Computed values

[r2SCAN] La3Tm in Pm-3m: percentage of the positive CTE contribution offset by negative-Grüneisen modes at room temperature (r2SCAN) = 8 %, r2SCAN full-QHA average linear CTE at room temperature = 7.4 ppm/°C
[r2SCAN] CoIr4 in I4/m: percentage of the positive CTE contribution offset by negative-Grüneisen modes at room temperature (r2SCAN) = 0.00 %, r2SCAN full-QHA average linear CTE at room temperature = 7.4 ppm/°C, absolute deviation of the average CLTE at room temperature from 21 × 10⁻⁶/K, calculated with r²SCAN = 14.0 ppm/°C